{"compound": "hexagonal lanthanum(III) bromide", "space_group": "P6₃/m", "system": "(21-30) facet, top layer 2 Br, then Br and La", "method": "r²SCAN+rVV10", "surface energy per unit area [J m-2]": 0.25}
{"compound": "monoclinic Cr₃S₄", "system": "(20-1) facet, top layer S, then Cr", "method": "r²SCAN", "surface energy per unit area [J m-2]": 0.51}
{"compound": "Zr₂FePdBi₂", "space_group": "I-42d", "system": "(110) facet, top layer Zr₂FePdBi₂, then Zr₂FePdBi₂", "method": "r²SCAN", "surface energy per unit area [J m-2]": 1.37}
{"compound": "YSnF₇", "space_group": "P2₁", "system": "(100) facet, top layer F, then F and F", "method": "r²SCAN", "surface energy per unit area [J m-2]": 0.69}
{"compound": "C₇H₁₄AgF₃O₃S₄Si", "space_group": "P2₁", "system": "(001) facet, top layer H, then a half-occupied layer of H, H, C and 2 H", "method": "r²SCAN+rVV10", "surface energy per unit area [J m-2]": 0.07}
{"compound": "NbPt", "space_group": "Pmma", "system": "(101) surface, ending in Nb over Pt", "method": "r²SCAN", "surface energy per unit area [J m-2]": 2.78}
{"compound": "SrMgO₂", "space_group": "Pnma", "system": "(101) facet, top layer Mg, then O", "method": "r²SCAN", "surface energy per unit area [J m-2]": 1.04}
{"compound": "Ba3CrN3", "space_group": "P63/m", "system": "(0001) surface, ending in Ba3CrN3 over Ba3CrN3", "method": "r²SCAN", "surface energy per unit area [J m-2]": 0.59}
{"compound": "YPdGa", "space_group": "Pnma", "system": "(001) facet, top layer Y, then Pd", "method": "r²SCAN", "surface energy per unit area [J m-2]": 1.56}
{"compound": "Ba₂Re₆S₁₁", "space_group": "R-3c", "system": "(01-12) facet, top layer a half-occupied layer of S, then BaS", "method": "r²SCAN", "surface energy per unit area [J m-2]": 0.51}
{"compound": "Fe(BF4)2", "space_group": "C2/m", "system": "(110) surface, ending in F over F and B", "method": "r²SCAN+U+rVV10", "surface energy per unit area [J m-2]": 0.11}
{"compound": "AsTeSe₄", "space_group": "C2/m", "system": "(100) facet, top layer 2 Se, then AsTe", "method": "r²SCAN+rVV10", "surface energy per unit area [J m-2]": 0.19}